Computed values

Formula; Symmetry; Method; Formation energy from the elements [eV/atom]
CaBaTi2O6; Amm2; WC; -3.33